Computed values

With r²SCAN+rVV10, we obtain for Zn_{Sn} (6-fold site) in tetragonal LaRuSn3 in No. 107 (1 of 15 replaced) a density of states within about 0.4 eV of the Fermi energy of 0.459 states/eV per atom.